{"formula": "Hf(NMe2)4 adsorbed on amorphous HfO2 with 6.7 OH per nm²", "case": "not dissociated, surface concentration 0.84E14 cm-2", "xc": "RPA+rSE@PBEsol//r2SCAN+rVV10", "remark": "not checked against measurements; one small patch, and a learned potential made the glass; at best metastable, as a reacted form is lower in r2SCAN+rVV10; a bond of the surface opens", "adsorption energy (negative if bound) [eV]": -2.27}
{"formula": "trisilylamine adsorbed on amorphous Al2O3 with 7.2 OH per nm²", "case": "not dissociated, surface concentration 0.90E14 cm-2", "xc": "rev-vdW-DF2//r2SCAN+rVV10", "remark": "not checked against measurements; one small patch, and a learned potential made the glass; the surface is metastable, as it has a lower form", "adsorption energy (negative if bound) [eV]": -0.71}
{"formula": "adsorbed O3 on CH3-terminated amorphous SiO2, with 4.1 CH3 per nm² bonded to surface Si", "case": "not dissociated, surface concentration 0.69E14 cm-2", "xc": "ωB97M-V//r2SCAN+rVV10", "remark": "not checked against measurements; one small patch, and a learned potential made the glass; at best metastable, as a reacted form is lower in r2SCAN+rVV10", "adsorption energy (negative if bound) [eV]": -0.34}
{"formula": "SiH4 adsorbed on Si(110), with one H on each top Si atom", "case": "coverage 0.80 per nm², intact", "xc": "HSE06-D3//r2SCAN+rVV10", "remark": "not checked against measurements", "adsorption energy (negative if bound) [eV]": -0.21}
{"formula": "SiMe2(NMe2)2 adsorbed on Mo(110), with half a layer of O in threefold hollows (2×1)", "case": "not dissociated, surface concentration 0.89E14 cm-2", "xc": "r2SCAN+rVV10", "remark": "not checked against measurements", "adsorption energy (negative if bound) [eV]": -1.19}